Formula; Symmetry; Case; Functional; Remark; Result
cubic Ag1 B1 C4 N4; P-43m, cubic; -1% [001] uniaxial strain; DFT-r2SCAN; without LO-TO splitting; maximum zone-center phonon frequency (no LO-TO splitting) 2321 1/cm
rhombohedral Cs1 Lu1 O2; R-3m, rhombohedral; keeping the CsLaO2 lattice; DFT-HSE06; -; calculated lowest direct band-gap energy E_dir 3.846 eV
orthorhombic S1 V1; Pnma, orthorhombic; +0.75% shear, axes [001] and [100]; PET-OMAD-S (machine-learned potential); without LO-TO splitting; maximum zone-center phonon frequency (no LO-TO splitting) 402 1/cm
tetragonal Ag1 Nb1 Zr1; I4mm, tetragonal; -; DFT-PBEsol; -; formation enthalpy 0.04 eV per atom